With r2SCAN meta-GGA, we obtain for U2Pt2Sn (space group P42/mnm, no. 136) (spin-paired calculation) a formation energy of -0.59 eV per atom.
With r²SCAN+rVV10, we obtain for LuF3 (space group R-3c, no. 167) a density of 5.95 g/cm³, an energy above competing phases of 143 meV/atom and a cohesive energy of 6.08 eV/atom. Experimentally, LuF3 (Pnma) has a density of 8.33 g/cm³ (given as specific gravity).
With GGA-PBE, we obtain for TiHgB (space group P-3m1, no. 164) a net magnetic moment of 0.00 μB per atom.
Calculations on CuTa3S6 (space group C2/m, no. 12) with PET-MAD, harmonic (on a structure that the potential relaxed and DFT didn't) yield a lowest optical phonon at Γ (negative if imaginary) by a learned potential of 21 cm⁻¹, a highest phonon at Γ without the LO shift by a learned potential of 446 cm⁻¹, a lowest phonon among the waves that double the cell (negative if imaginary) by a learned potential of 3 cm⁻¹, a most imaginary phonon (negative, or 0 if there is none) by a learned potential of 0 cm⁻¹, a top of the phonon spectrum by a learned potential of 446 cm⁻¹ and a mean phonon frequency by a learned potential of 224 cm⁻¹.
With r2SCAN meta-GGA, we obtain for Li2CuGe (space group F-43m) a density of 4.83 g/cm³, an energy above competing phases of -28 meV/atom, a cohesive energy of 3.06 eV/atom and a states at Fermi level of 0.25 per eV per atom.
Calculations on ReMn3H2 (space group P-3m1, no. 164) (spin-paired calculation) with GGA-PBE yield a shear modulus of 180 GPa and a Young's modulus of 448 GPa.
Calculations on KAgBi2O4 (space group C2/m, no. 12) with r2SCAN meta-GGA yield a volume of 19.8 Å³ per atom.
Calculations on CsKTe (space group Pbca, no. 61) with HSE06 hybrid DFT yield a calculated least direct gap of 2.81 eV and a calculated band gap with spin-orbit coupling of 2.62 eV.
Calculations on NeSn2O2 (space group I4/mmm, no. 139) with r²SCAN+rVV10 yield a net magnetic moment of 0.00 μB per atom.
With r²SCAN+rVV10, we obtain for K2Al2Ti3O10 (space group C2/m, no. 12) a volume of 11.6 Å³ per atom.
With an optimally tuned hybrid (PBE-based), we obtain for Na2C2O4 (space group P-1, no. 2) a calculated excess of the least direct gap over the band gap, by the optimally tuned hybrid of 0.26 eV, a tuned share of exact exchange at short range of 36.8 % and a spread of the Wannier function that it's tuned on of 1.48 Å².
Calculations on Co(OH)2 (space group C2/m) with r²SCAN+U+rVV10 fit to orders, mean field yield a mean-field Néel temperature by the fit to orders of 25 K.